compound & case & method & remark & result \\
\hline
fluorinated alpha-Al$_{2}$O$_{3}$(0001), 15.3 F/nm² & ligand transfer F* + AlCl(CH3)2 → CH3* + AlFCl(CH3), which hands CH3 to a top Al atom (originally bonded to 3 O and 3 F; already with 1 CH3 in place of as many F), cell area 1.37 nm² & r²SCAN+rVV10 & a surface atom is also pulled from its site; other bonds change too; the product has a lower form & ΔZPE of reaction (separated reactants → separated products) -0.01 eV \\
bare wurtzite ZnO(10-10) & reaction H2 → H* + H* (dissociative adsorption), simulation cell of area 1.34 nm² & r²SCAN+rVV10 & a product with both H on O may be much lower & zero-point correction to the reaction energy from the separated reactants to the product 0.19 eV \\